Task: estimate the r2SCAN result for Cu2CoInF7 [Imma].
Answer: magnetic moment 0.3 μB/atom

Task: estimate the SCAN result for MoP [P-6m2].
Answer: formation energy -0.7 eV/atom